Formula & Space group & Case & Method & Remark & Work function [eV] \\
\hline
SrMgPd(1 0 0) surface & Pnma & d$_{slab}$ = 7.5 Å & hybrid DFT (HSE06) & - & 3.5 \\
Hf$_4$NbS$_{10}$ & C2/m & atomically thin sheet, layer count 2 & HSE06+D3(BJ) & - & 5.5 \\
MgRuGa(1 0 0) surface & Amm2 & d$_{slab}$ = 6.3 Å & hybrid DFT (HSE06) & - & 4.3 \\
Ni3AuSn6 & R-3m & (11-20) surface, 4.3 Å film & DFT (r2SCAN) & - & 4.4 \\
CaRhBi & Pnma & (100) surface, 10.9 Å film & r2SCAN+SOC & - & 4.0 \\
Zr$_5$FePt$_2$(1 0 0) surface & Pbam & d$_{slab}$ = 10.7 Å & DFT (LDA) & - & 2.8 \\
HfPd$_2$P$_2$(11$\bar{2}$0) surface & P$\bar{3}$m1 & d$_{slab}$ = 7.8 Å & DFT (PBEsol) & - & 4.8 \\
Sc3Cu & Immm & (010) surface, 4.8 Å film & DFT (LDA) & - & 3.5 \\
Ti$_4$CoGe$_3$(1 0 1) surface & I4/mcm & d$_{slab}$ = 4.4 Å & hybrid DFT (HSE06) & - & 4.2 \\
CoAg & P3m1 & (11-20) surface, 5.4 Å film & HSE12 & doubtful: the cells may be in different spin or electronic states, so their differences needn't come from the stated change & 4.0 \\
LaPdBi2 & - & (101) film, about 8 Å thick (on the ordered crystal's own axes) & DFT (LDA) & - & 4.4 \\
Ta5Se2 & - & neutral Ta vacancy (next to 14 Ta) in a sheet, 28-atom cell & DFT (PBEsol) & - & 3.9 \\
Heusler TaNi$_2$Al(1 1 0) surface & - & d$_{slab}$ = 8.4 Å & DFT (LDA) & - & 4.7 \\
WSe$_2$ (tungsten diselenide) & - & scandium at the tungsten position (Sc$_\text{W}$) in a sheet, 14.3% Sc doping & DFT (PBEsol) & - & 5.2 \\
ordered RhAs$_{0.5}$Sb$_{0.5}$(0 0 1) surface & P2$_1$/c & d$_{slab}$ = 11.5 Å & EV93 & - & 4.2 \\
PtNiCu$_3$(1 1 0) surface & Imm2 & d$_{slab}$ = 8.4 Å & OFR2 & - & 5.1 \\
HfTi3Pd2 & P4mm & (110) surface, 8.8 Å film & hybrid DFT (HSE06) & - & 3.9 \\
Ta2C & P-31m & (10-11) surface, 10.1 Å film & vdW-DF3-opt1 & - & 3.6 \\
TiNb$_2$Ga$_4$(1 0 1) surface & I4/mmm & d$_{slab}$ = 4.2 Å & hybrid DFT (HSE06) & - & 4.5 \\
Pt$_2$PdB(1 0 0) surface & Cmcm & d$_{slab}$ = 8.4 Å & mBEEF & doubtful: the cell, or its vacuum, may be too small for this result & 5.3 \\
FePt$_2$Ga(1 0 0) surface & I4/mmm & d$_{slab}$ = 3.9 Å & PBEsol+SOC & - & 5.0 \\
Hf$_3$TiIn(0 0 1) surface & Cmcm & d$_{slab}$ = 4.4 Å & GAM & - & 3.6 \\
Nb$_2$CrRu(1 1 0) surface & P4/mmm & d$_{slab}$ = 6.6 Å & mBEEF & - & 4.4 \\
MgSc4Zr & P4/mmm & (110) surface, 11.3 Å film & DFT (r2SCAN) & - & 3.1 \\